{"compound": "surface reaction MoI(ads) + H(ads) → Mo(ads) + HI(ads) on Mo(111)", "method": "harmonic transition-state theory on rev-vdW-DF2", "remark": "this method missed its lab check on barriers", "log10 of the forward rate constant in site⁻¹ s⁻¹ at 200 °C and unit coverages": -12.4, "log10 of the forward rate constant in site⁻¹ s⁻¹ at 300 °C and unit coverages": -7.9, "log10 of the forward rate constant in site⁻¹ s⁻¹ at 400 °C and unit coverages": -4.8, "300 °C reverse rate constant per site at unit coverages, log10(k/s⁻¹)": 12.0}